r2SCAN+U run on NaNi(SO4)F·2H2O in P2_1/m, No. 11 finished: rms displacement u_rms of Na along [100] at T = 298 K = 0.118 angstrom, Na rms displacement from equilibrium along b, ⟨u_b²⟩^(1/2), at 298 K = 0.179 angstrom, u_rms of Na along c at 298 K = 0.124 angstrom, rms displacement u_rms of Ni along [100] at T = 298 K = 0.091 angstrom, Ni rms displacement from equilibrium along b, ⟨u_b²⟩^(1/2), at 298 K = 0.081 angstrom, u_rms of Ni along c at 298 K = 0.090 angstrom